{"formula": "bond scission of adsorbed CHCCHO that gives CHCCH* and O* on rhodium (100)", "xc": "r²SCAN+rVV10//rev-vdW-DF2", "remark": "not checked against measurements", "reaction energy (each species adsorbed separately) [eV]": 0.14}
{"formula": "the aqueous cleavage of the Si-Cl bond of Si(SiH3)3-Cl (a cluster model of silicon after a halogen's etch) by HF", "case": "1 further explicit water, etchant at 1 mol/L, associative path", "xc": "r²SCAN-D4/SMD//B3LYP-D4", "remark": "this method missed its lab check; no saddle was found, so a constrained structure stands in for it; in ωB97M-V/SMD it lies below a neighboring minimum, so is no barrier from that side", "Gibbs energy of the second transition state relative to the separated reactants (Si-Cl breaks, 25 °C) [kJ/mol]": 44.2}
{"formula": "Ti-doped tetragonal Hf0.5Zr0.5O2 (P42/nmc) with 12.5% of the cation sites substituted", "case": "clamped to the polar phase's (111) plane at +2% biaxial strain, in its own lowest orientation, one quasi-random Hf14Zr14Ti4O64 cell", "xc": "HSE06 on r²SCAN+rVV10 geometries", "remark": "the same calculation in r2SCAN+rVV10 missed its lab check; the tetragonal cell is distorted, and is tetragonal only on average", "energy relative to the polar Pca21 film [meV per formula unit]": 4.9}
{"formula": "amorphous oxide of In and Zn in the atomic ratio 2:1", "case": "In atom (bonded to 6 O at 2.09 to 2.55 Å), defect-free, quenched sample 7", "xc": "DFT (r2SCAN)", "remark": "such values missed their lab check, which had only other elements; a learned potential made the glass; the sign means little, as η is near 1", "quadrupole coupling C_Q of ¹¹⁵In [MHz]": -163, "field-gradient asymmetry η": 0.91}
{"formula": "single Cl atom on free-standing h-BN (monolayer), four-atom vacancy of one N and its three neighbours, 6 rim atoms → O", "xc": "rev-vdW-DF2 on r²SCAN+rVV10 geometries", "remark": "r2SCAN+rVV10 missed the one such barrier measured; partly strain, at r2SCAN+rVV10's lattice constant", "energy relative to the free atom (at the transition state for passing through) [eV]": 0.82, "energy relative to ½ Cl2 (at the transition state for passing through) [eV]": 2.23, "energy relative to an adatom on the pristine sheet (at the transition state for passing through) [eV]": 1.56}
{"formula": "non-crystalline In–Ga–Zn oxide with [In]:[Ga]:[Zn] = 4:1:1", "case": "In atom (bonded to 5 O; 3.73 Å from the defect) at an O vacancy (charge +2; the missing O was bonded to 4 In; nearest metals In at 2.0 Å, In at 2.3 Å, In at 2.5 Å, In at 2.6 Å and In at 3.1 Å)", "xc": "DFT (r2SCAN)", "remark": "not checked against measurements; a learned potential made the glass; includes a lasting rearrangement of the glass; without the cell's charged background, about 0.2 eV higher per unit of positive charge; with the core hole its sign may differ", "initial-state In 1s binding-energy shift (relative to its element's mean in the defect-free film) [eV]": 0.30, "initial-state In 1s binding-energy shift (relative to the same atom without the defect) [eV]": 0.32}
{"formula": "Ni substituting for Rh at the Σ3 (112)[1-10] symmetric tilt grain boundary in CsCl-type RhAl", "case": "one solute atom per 0.87 nm²", "xc": "RPBE", "remark": "not checked against measurements", "Rice-Wang change in the work of separation per solute atom (negative if embrittling) (solute at its most stable site on either fracture surface) [eV]": -0.15}
{"formula": "second transition state in the aqueous cleavage of the Si-O bond of Si(OH)3-OAs(OH)2 (a cluster model of arsenic-doped oxide) by HF with H3PO4", "case": "3 further explicit waters, etchant at 1 mol/L, its parts already together, associative path; at this point: H transfer", "xc": "ωB97M-V/SMD//B3LYP-D4", "Si-O Wiberg bond order (bond to the leaving group)": 0.48, "intrinsic atomic orbital charge on the central Si [e]": 1.91, "intrinsic atomic orbital charge on the leaving O [e]": -0.86}
{"formula": "C-type yttria", "case": "Al–N defect pair (Al_Y–N_O), charge -1, on the Y site with 6 O at 2.25 to 2.33 Å, atom: Al with 3 O at 1.87 to 1.94 Å and 1 N at 1.91 Å, part of the defect", "xc": "DFT (r2SCAN)", "Bader charge of Al (ground state) [e]": 2.45}
{"formula": "polar orthorhombic (Pca21) Hf0.5Zr0.5O2 with Sr on 6.25% of the cation sites and Nb on 12.5% of the cation sites", "case": "stress-free, one quasi-random Hf13Zr13Nb4Sr2O64 cell, uniform polarization reversal with oxygen crossing the cation planes, through Pbcm", "xc": "HSE06 on r²SCAN+rVV10 geometries", "calculated band gap (at the transition state) [eV]": 4.18}
{"formula": "the first transition state in the aqueous cleavage of the Si-O bond of Si(OSiH3)(OH)2-OSiH3 (a cluster model of SiO2) by water", "case": "no further explicit waters, etchant at 1 mol/L, associative path; at this point: Si-O forms", "xc": "B3LYP-D4/C-PCM", "Si-O distance (bond to the leaving group) [Å]": 1.691, "magnitude of the imaginary frequency [cm-1]": 89, "Si-O distance (forming bond) [Å]": 1.981, "angle between the forming bond and the bond to the leaving group [degrees]": 81}
{"formula": "monoclinic hafnia", "case": "La–Nb defect pair (La_Hf–Nb_Hf), charge -1, spin 1/2, about C1 symmetry, nucleus: Hf with 7 O at 2.06 to 2.26 Å, 3.42 Å from the atom with the most spin", "xc": "r²SCAN on HSE06 geometries", "remark": "hardly checked against measurements for such a metal; the isotropic part lacks core polarization", "isotropic ¹⁷⁷Hf hyperfine coupling a [MHz]": 6.53, "axial ¹⁷⁷Hf hyperfine coupling b (A∥ = a + 2b) [MHz]": 0.22}
{"formula": "wurtzite beryllium oxide", "case": "Rh dopant on a Be site", "xc": "DFT (r2SCAN)", "remark": "the spin is unsure", "unpaired electrons (charge -3)": 0.0, "local moment on the Rh atom (charge +2, in its PAW sphere) [μB]": 0.62, "local moment on the Rh atom (charge +1, in its PAW sphere) [μB]": 1.37, "local moment on the Rh atom (charge 0, in its PAW sphere) [μB]": 2.19, "local moment on the Rh atom (charge -1, in its PAW sphere) [μB]": 1.59, "local moment on the Rh atom (charge -2, in its PAW sphere) [μB]": 0.89}
{"formula": "interstitial H near the HfO2/Ge(001) interface", "case": "0.4 Å into the Ge from interface 2, the lower (001) face of Ge against HfO2, bonded to 1 O at charge +1, bonded to 1 O at charge -1, Fermi level at the VBM of Ge, against H2 molecules", "xc": "DFT (r2SCAN)", "remark": "one site in one model; its rebonding leaves an atom further out short of a bond; not checked against measurements", "formation energy (charge 0) [eV]": 1.53}
{"formula": "Ag at an Zr site in a-Ru50Zr50", "case": "mean over sites", "xc": "DFT (r2SCAN)", "remark": "not checked against measurements; a learned potential made the glass; some hops end in hardly any well; only 1 site gave a value; sites were chosen for an easy hop of the host's atom", "barrier to hop into a neighbouring Zr vacancy [eV]": 0.32}
{"formula": "A-lanthana", "case": "Si–Si defect pair (Si_La–Si_La), charge 0, atom: Si with 3 O at 1.72 to 1.81 Å and 1 La at 3.23 Å, part of the defect", "xc": "DFT (r2SCAN)", "Bader charge of Si (ground state) [e]": 1.79}